Computed values

At the DFT-HSE06 level, the (101) face of AuCa5Pd4 (P4/mmm) (13.7 Å thick film) shows a workfunction of 3.31 eV.

At the r2SCAN+rVV10 level, Ag2CdSnTe4 (I-42m) shows a computed highest occupied to lowest unoccupied eigenvalue gap of 0.160 eV.

According to DD-RSH-CAM, Cd2GaNaO4 (I-42m) has a computed largest energy gap near the Fermi level of 3.788 eV and a computed highest occupied to lowest unoccupied eigenvalue gap of 3.788 eV.

At the DFT-PBEsol level, Co2PdSc3 (P4/mmm) shows an electronic density of states near the Fermi level (within about 0.4 eV) of 0.562 states/eV per atom, a spin polarization around the Fermi energy of 9.46 % and a maximum site-projected spin moment of 0.545 μ_B.

According to HISS, Nb substituting for U in USiS (P4/nmm) (1 in 8) has a net μ_spin per cell of 14.78 μ_B and a maximum site-projected spin moment of 1.909 μ_B.

At the DFT-r2SCAN level, a neutral Ni-on-Al antisite (next to 6 Al, 6 Co and 2 Ni) in Co5Ni2Al7 (C2/m) (28-atom cell, from the pure elements) shows an energy of formation of 1.46 eV.

At the DFT-PBEsol level, the (110) face of Ag2Ta3 (I4/mmm) (9.5 Å thick film) shows a workfunction of 4.72 eV.

According to DFT-r2SCAN, Cd substituting for Ge (6-fold site) in Al6Ge5 (R-3c) (1 in 20) has an a of 11.41 angstrom, a lattice parameter c of 11.81 angstrom, an average distance from the dopant site to its 6 nearest neighbors of 2.681 angstrom and an atomic volume change ΔΩ/Ω_0 of 0.737 %.

According to r2SCAN+rVV10, a P_{N} center (site 4 of 4) in N2ScY (Cmmm) (substituted fraction x = 1/24) has a substitution energy E_sub of 2.76 eV.

At the HISS+SOC level, the (100) face of GaGe2Ni2 (Pmmn) (4.0 Å thick film) (remark: doubtful: it includes the strain energy of another functional's geometry) shows a γ_surf of 1.12 J/m^2.

At the r2SCANh level, Br substituting for Se (site 1 of 2) in Li2BaSiSSe3 (Cm) (1 in 12) shows a computed largest energy gap near the Fermi level of 1.571 eV, a computed highest occupied to lowest unoccupied eigenvalue gap of 1.381 eV, a net μ_spin per cell of 1 μ_B and a maximum site-projected spin moment of 0.276 μ_B.

At the DFT-PBEsol level, the (0001) face of Nb4Rh (R-3m) (13.8 Å thick film) shows a computed E_g of 0.00 eV.